DFT results

sapphire (Al2O3), C_O, charge -1, spin 1/2, about C2 symmetry, nucleus: Al with 5 O at 1.87 to 2.10 Å and 1 C at 1.96 Å, 1.96 Å from the atom with the most spin, mean of 2 alike
functional: HSE06
remark: the isotropic part lacks core polarization
²⁷Al Fermi contact coupling A_iso: 58.1 MHz
axial part b of the aluminum-27 hyperfine interaction (A∥ = A_iso + 2b): 6.45 MHz

AlN, nearest-neighbor V_Al–V_N pair, charge -1, spin 1/2, about Cs symmetry, nucleus: Al with 3 N at 1.82 to 1.84 Å, 3.37 Å from the atom with the most spin
functional: PBEsol on HSE06 geometries
remark: the isotropic part lacks core polarization
²⁷Al Fermi contact coupling A_iso: 38.2 MHz
axial part b of the aluminum-27 hyperfine interaction (A∥ = A_iso + 2b): 10.2 MHz